Calculated properties

1. RbNaHI (P4mm), +1% uniaxial strain along [001]: GGA-PBE energy relative to the unstrained cell 0.221 meV/atom, uniaxial stress, positive in tension 0.222 GPa
2. copper indium selenide (P3m1, no. 156), +2% equibiaxial strain in (0001): PET-MAD-S 1.6 (machine-learned potential) energy relative to the unstrained cell 6.958 meV/atom, mean in-plane stress, positive in tension 2.184 GPa
3. Ruddlesden-Popper Sr2SnO4 (I4/mmm), -1% biaxial strain in the (001) plane: rigid-ion Morse (force field) energy relative to the unstrained cell 2.240 meV/atom, mean in-plane stress, positive in tension -2.445 GPa
4. HfMo₂Si₂Zr (Pmc2₁, no. 26), +0.8% equibiaxial strain in (001): PET-OMat-S (machine-learned potential) energy relative to the unstrained cell 2.117 meV/atom, mean in-plane stress, positive in tension 2.492 GPa
5. Al₂As₂GaP (P3m1, no. 156), +0.5% axial strain in the [0001] direction: GGA-PBE energy relative to the unstrained cell 0.218 meV/atom, uniaxial stress, positive in tension 0.645 GPa
6. AlGaIn₂O₄ (P3̄1m, no. 162), -0.5% equibiaxial strain in (0001): PET-OMAD-S (machine-learned potential) energy relative to the unstrained cell 0.698 meV/atom, mean in-plane stress, positive in tension -1.875 GPa
7. titanium orthosilicate (F4̄3m, no. 216), -0.75% equibiaxial strain in (001): LAK energy relative to the unstrained cell 0.786 meV/atom, mean in-plane stress, positive in tension -0.683 GPa
8. ZrSiO4 (F-43m), -1% biaxial strain in the (110) plane: r²SCAN energy relative to the unstrained cell 1.593 meV/atom, mean in-plane stress, positive in tension -1.079 GPa
9. rock-salt PbTe (Fm-3m), +1.2% uniaxial strain along [001]: GFN1-xTB (tight binding) energy relative to the unstrained cell 4.207 meV/atom, uniaxial stress, positive in tension 3.609 GPa
10. SnSSe (P2/m), +1% uniaxial strain along [001]: PBE+D3(BJ) energy relative to the unstrained cell 0.725 meV/atom, uniaxial stress, positive in tension 0.978 GPa
11. HfMoNi (Imma, no. 74), -1.5% biaxial strain parallel to (001), zero out-of-plane strain: SevenNet-0 (machine-learned potential) energy relative to the unstrained cell 8.926 meV/atom, mean in-plane stress, positive in tension -6.092 GPa
12. SnGeO4 (Cmmm), +3% biaxial strain in the (010) plane: GGA-PBE energy relative to the unstrained cell 31.09 meV/atom, mean in-plane stress, positive in tension 14.04 GPa
13. AlBa₄Sn₃ (Pmm2, no. 25), +3.6% biaxial strain parallel to (001), zero out-of-plane strain: PET-MAD-S 1.6 (machine-learned potential) energy relative to the unstrained cell 20.67 meV/atom, mean in-plane stress, positive in tension 2.187 GPa
14. AuIn₄ (Ccce, no. 68), -2% equibiaxial strain in (010): r²SCAN (remark: doubtful) energy relative to the unstrained cell 3.107 meV/atom
15. sodium metaniobate (R3m, no. 160), +2.4% equibiaxial strain in (112̄0): PET-OMat-S (machine-learned potential) energy relative to the unstrained cell 8.744 meV/atom, mean in-plane stress, positive in tension 4.251 GPa
16. AlGeO₈SiTa (I4̄m2, no. 119), +0.5% equibiaxial strain in (001): PET-OMat-S (machine-learned potential) energy relative to the unstrained cell 0.653 meV/atom, mean in-plane stress, positive in tension 1.991 GPa
17. HfO₈Ti₃ (Pmmm, no. 47), +1.6% axial strain in the [010] direction: PET-OMAD-S+D3(BJ) (machine-learned potential) energy relative to the unstrained cell 3.253 meV/atom, uniaxial stress, positive in tension 6.067 GPa
18. zinc-blende gallium mononitride, +3% biaxial strain parallel to (001), zero out-of-plane strain: r²SCAN energy relative to the unstrained cell 26.12 meV/atom, mean in-plane stress, positive in tension 11.52 GPa
19. cubic BaTiO3 (Pm-3m), +2% biaxial strain in the (001) plane: LDA energy relative to the unstrained cell 10.80 meV/atom, mean in-plane stress, positive in tension 6.901 GPa
20. Cd₈SSeTe₆ (Pmm2, no. 25), -1% equibiaxial strain in (100): GGA-PBE energy relative to the unstrained cell 1.526 meV/atom, mean in-plane stress, positive in tension -0.657 GPa
21. Hf₅N₆Nb (C2/m, no. 12), +1.5% equibiaxial strain in (001): PET-OMat-S (machine-learned potential) energy relative to the unstrained cell 6.746 meV/atom, mean in-plane stress, positive in tension 6.224 GPa
22. MoO₈TaV (Cm, no. 8), -3% equibiaxial strain in (100): PET-OMat-S (machine-learned potential) energy relative to the unstrained cell 18.86 meV/atom, mean in-plane stress, positive in tension -7.787 GPa
23. MoSi₆W₂ (C222, no. 21), +1.5% biaxial strain parallel to (100), zero out-of-plane strain: PET-OMAD-S (machine-learned potential) energy relative to the unstrained cell 9.441 meV/atom, mean in-plane stress, positive in tension 7.278 GPa
24. Fe₂Si₃ (P4̄c2, no. 116), +2.25% biaxial strain parallel to (001), zero out-of-plane strain: PET-OMAD-S (machine-learned potential) energy relative to the unstrained cell 17.26 meV/atom, mean in-plane stress, positive in tension 9.998 GPa